Computed values

At the level of a mean-field microkinetic model on optB88-vdW//rev-vdW-DF2 (worse than guessing on published processes), three-step thermal ALD of Rh on the Rh(100) surface with sequential Rh(CH2CHCH2)(CO)2, O3 and H2 exposures (doses: 10 Pa for 2 s then 100 Pa for 10 s then 100 Pa for 10 s, with 5 s purges) (remark: this model missed its lab check; the model has no sink for the precursor's carbon, so any that stays limits growth; no sign that the precursor is stable; saturation is unsure, as dense layers rebuild the surface) shows an atomic layer deposition window, upper temperature (scanned 50–400 °C) of 400 °C.